Calculated properties

Hf₃S₂SeTe₃ [P31m, trigonal], neutral tellurium vacancy (V_Te), 27 atoms per supercell, pure elements as reference by r²SCAN+rVV10 → E_form 3.0 eV
RhPd7 [Fm-3m], neutral Pd vacancy (next to 12 Pd), 32-atom cell, Rh-rich by DFT-r2SCAN → E_form 1.2 eV